DFT results

| Crystal | Symmetry | System | Functional | Computed band gap [eV] |
|---|---|---|---|---|
| BaSrZn | F$\bar{4}$3m, cubic | - | MS-B86bl | 0.0 |
| Sc2TeSe | P-6m2 | +3% uniaxial strain along [0001] | HSE06 | 0.0 |
| Cs$_{4}$LiI$_{5}$ | R$\bar{3}$m, rhombohedral | - | r2SCAN | 4.2 |
| CdZn3Se3Te | R3m | - | evGW0@r2SCAN | 1.8 |
| SrMgAgSn$_{2}$ | I$\bar{4}$m2, tetragonal | - | HSE03 | 0.0 |
| KRbLaYTeS$_{3}$ | Pm, monoclinic | - | r2SCAN | 2.2 |
| Ta$_{4}$NiIr$_{7}$ | C2/m, monoclinic | - | r2SCAN+rVV10 | 0.0 |
| Mg$_{4}$STe$_{3}$ | R3m, rhombohedral | - | HSE06 | 2.7 |
| Ca2HFCl2 | P-4m2 | - | HSE06 | 5.6 |
| beta-hafnium molybdate | C2/c, monoclinic | +1% isotropic strain within the (001) plane | B3PW91 | 4.6 |
| Ti$_{3}$NbMoSi$_{3}$ | P4mm, tetragonal | - | optB86b-vdW | 0.0 |
| boron trichloride | P6$_{3}$/m, hexagonal | under an applied pressure of 4 GPa | HSE06+D3 | 5.6 |